First-principles data

Calculations on CoMgIn3 in Pm-3m with rVV10 yield a bulk elastic modulus of 47 GPa.
Calculations on Al4CoRu7Ta4 in P-43m, No. 215 with GGA-PBEsol yield a net magnetization of 0.06 μB per atom.